DFT results

Compound  Symmetry  Case  Method  Remark  Result
rhombohedral Hg3BeSe2Te2  R3m, rhombohedral  -  DFT (PBEsol)  without LO-TO splitting  top zone-centre optical mode 467 1/cm
trigonal MgCd2S3  P-3m1, trigonal  -  r2SCAN+D4  -  volume per atom 19.2 Å3/atom
orthorhombic ordered Sc0.75In0.25N  Cmmm, orthorhombic  -  DFT (r2SCAN)  -  cell parameter a 6.404 Å; cell parameter along the b axis 9.132 Å; c 3.223 Å; crystal density 5.386 g/cm3; average nearest-neighbor distance ⟨d_NN⟩ 2.251 Å; minimum first-shell coordination distance d_min of N 2.227 Å
monoclinic ordered Cd0.5Hg0.5Se0.25S0.5Te0.25  Pm, monoclinic  +1% axial strain in the [010] direction  SevenNet-l3i5 (machine-learned potential)  -  volume per atom 29.9 Å3/atom
Ti4MgC2P  P-6m2  -  PET-OMat-S (machine-learned potential)  without LO-TO splitting  top zone-centre optical mode 594 1/cm
rhombohedral ordered In0.4Al0.6P0.8Sb0.2  R3m, rhombohedral  (11-20) plane strained biaxially by +1%  DFT (PBEsol)  -  lowest zone-center optical phonon frequency (negative if imaginary) 40.44 1/cm
trigonal ordered Hf0.5Ti0.5SeTe  P3m1, trigonal  (0001) plane strained biaxially by -2%  rVV10  -  volume per atom 26.4 Å3/atom
RbLiTe  P4/nmm  -  DFT (r2SCAN)  -  volume per atom 32.6 Å3/atom